First-principles data

MACE-MPA-0 (machine-learned potential) run on AlBGaN3 (#156) finished: elastic constant C44 = 84.85 GPa, Poisson's ratio (Hill average) = 0.369, Vickers hardness (empirical estimate) = 8.633 GPa
GFN1-xTB (tight binding) run on SiSn (P63mc) finished: elastic constant C44 = 18.78 GPa, Poisson's ratio (Hill average) = 0.342, Vickers hardness (empirical estimate) = 3.394 GPa, longitudinal speed of sound in a polycrystal = 4.591 km/s, transverse speed of sound in a polycrystal = 2.251 km/s, elastic Debye temperature = 249.4 K